First-principles data

Compound; Symmetry; Functional; Remark; Result
RbAg3S2; C2/m; HSE06 + SOC; -; "equilibrium electron-hole pair density of the undoped crystal at 600 K 6.7e+14 per cm³; equilibrium electron-hole pair density of the undoped crystal at 900 K 5.4e+16 per cm³"
trigonal MoW3Se6S2; P3m1; r2SCAN + SOC; The undoped crystal's own electrons and holes change the coefficient by 10 μV/K or more up to 10¹⁸ per cm³ at 600 K and up to 10¹⁹ at 900 K, and the second set's often at heavier doping and lower temperature too. Those values, of which some even have their sign reversed, hang on the gap, and on giving electrons and holes the same relaxation time. r2SCAN usually makes a gap too narrow. HSE06 gives these bands a gap of 0.78 eV; "equilibrium electron-hole pair density of the undoped crystal at 300 K 4.6e+14 per cm³; equilibrium electron-hole pair density of the undoped crystal at 600 K 2.8e+17 per cm³; equilibrium electron-hole pair density of the undoped crystal at 900 K 3e+18 per cm³"
monoclinic Mg2Ag2TeO6; C2/m; r2SCAN + SOC; -; equilibrium electron-hole pair density of the undoped crystal at 900 K 5.2e+15 per cm³
pyrargyrite Ag3SbS3; -; HSE06 + SOC; -; equilibrium electron-hole pair density of the undoped crystal at 900 K 8.1e+15 per cm³